α-Zr (P63/mmc), +4.5% shear strain between [11-20] and [0001]; r2SCAN; λ: 0.604; electron mean free path (EMFP) at 300 K: 3.387 nm; vs measured: Zr (hcp, P63/mmc): electron–phonon coupling constant 0.41 (by McMillan's formula, Coulomb pseudopotential taken as 0.13)
Al3NPAs (P3m1), [1-100] axis strained uniaxially by +2%; PET-OMAD-S (machine-learned potential); elastic strain energy: 1.500 meV/atom; tension-positive uniaxial stress: 1.328 GPa
HgSiF6 (R-3); r2SCAN; cell volume per atom: 12.5 Å³ per atom
CrVMoWC2 (P4mm), in the NbMoVCrC2 lattice; HSEsol; density of states within about 0.2 eV of the Fermi energy: 0.378 states/eV per atom
Zn4Co2Mn (R-3m); PBEsol+DMFT; highest long-lived on-site d-electron moment in the paramagnetic (PM) phase: 3.321 μB; maximum instantaneous local moment of a d shell: 3.497 μB
CdAg2SiSSe3 (Cm), +2% (001) biaxial strain; HSE12; theoretical minimum vertical band gap: 1.825 eV; elastic strain energy: 3.525 meV/atom; average in-plane stress (σ_xx + σ_yy)/2 (tensile > 0): 1.117 GPa
In2O3 (C2/m); PBEsol; wavenumber of the lowest-lying optical phonon at the Brillouin zone centre (negative if imaginary): 43.84 cm⁻¹
ordered Mg0.75Zn0.25O (P-6m2), +1.5% equibiaxial strain in (0001), other strain components zero; PBEsol; theoretical minimum vertical band gap: 2.617 eV
ordered PbGe0.4Si0.6 (R3m), in the Sn5Ge2Si3 lattice; HSE06 (remark: doubtful); density of states within about 0.2 eV of the Fermi energy: 0.226 states/eV per atom
CrNb2 (I4/mcm); MACE-MPA-0 (machine-learned potential); polycrystalline shear modulus in the Voigt-Reuss-Hill approximation: 45.39 GPa; E_Hill: 125.3 GPa; C11: 223.4 GPa; C12: 120.2 GPa; C13: 168.8 GPa; C33: 228.4 GPa
Mo3Nb5C4 (Cm); PET-MAD-S 1.6 (machine-learned potential); polycrystalline shear modulus in the Voigt-Reuss-Hill approximation: 95.05 GPa; E_Hill: 250.0 GPa; highest Gamma-point phonon wavenumber of the calculated cell: 640.8 cm⁻¹; mixing enthalpy with respect to P-3m1 Mo2C and P-3m1 Nb2C: -14.86 meV/atom; isotropic Poisson ratio (VRH): 0.315; v_L (polycrystal): 6.551 km/s
Ta2B (R3m), on the lattice of Zr2B; r2SCAN; ρλ product along [001]: 26.44 10⁻¹⁶ Ω m²
ZnHgMgS3 (P3m1); HSE06; theoretical band gap E_g: 1.76 eV
Zn2Hg3MgS2Se4 (P1); LDA; mixing enthalpy with respect to Imm2 Mg2ZnSSe2 and Imm2 Hg2ZnSSe2: -2.191 meV/atom
AlZnPO (Pca21); r2SCAN; theoretical band gap E_g: 1.74 eV
ZrAuGa (P63mc); PBEsol; C33: 185.1 GPa; C44: 76.89 GPa; Drude plasma energy ħω_p averaged over directions: 2.597 eV; ħω_p,ab: 2.746 eV; free-carrier plasma energy in the c direction: 2.272 eV; orientationally averaged ρλ figure of merit: 30.98 10⁻¹⁶ Ω m²
ordered Na2AgBr1.5Cl1.5 (Amm2); PBEsol; m_h* (harmonic average over directions): 0.683 mₑ; polycrystalline shear modulus in the Voigt-Reuss-Hill approximation: 12.64 GPa; E_Hill: 33.37 GPa; highest Gamma-point phonon wavenumber of the calculated cell: 194.7 cm⁻¹; mixing enthalpy with respect to I4/mmm Na2AgCl3 and I4/mmm Na2AgBr3: 6.772 meV/atom; isotropic Poisson ratio (VRH): 0.320
ordered GeS1.5Se0.5 (Pm); r²SCAN+rVV10; m_h* (harmonic average over directions): 0.497 mₑ
InSiS3 (C2/m); LMBJ; m_e*: 0.79 mₑ
Ir2TaSc (Pm); r2SCAN; density of states within about 0.2 eV of the Fermi energy: 0.506 states/eV per atom; mean Fermi speed: 4.869 10⁵ m/s; Drude plasma energy ħω_p averaged over directions: 4.625 eV; orientationally averaged ρλ figure of merit: 12.60 10⁻¹⁶ Ω m²
BAlAs2 (Pmm2), +1.5% (001) biaxial strain; HSE06; d_max from As to its first coordination shell: 2.440 Å; strain perpendicular to the (001) plane: -1.144 %
SrPd2GeP (I4mm); BEEF-vdW (remark: doubtful: it includes the strain energy of another functional's geometry); E_form: -0.73 eV/atom
PtZnCaGe2 (I-4m2); HSE12s+SOC; density of states within about 0.2 eV of the Fermi energy: 0.291 states/eV per atom
Mg2SnRb2Te4 (C2/m); HSE06; E_form: -0.95 eV/atom